formula; space group; case; theory; remark; result
MoNb3S7Se; #160; neutral interstitial Se, 36-atom supercell, elemental reference states; DFT-LDA; doubtful: it includes the strain energy of another functional's geometry; ΔEf 1.3 eV
MoRu2Ni2; I4mm; (110) surface, 3.7 Å film; r2SCAN meta-GGA; -; γ_surf 2.6 J m-2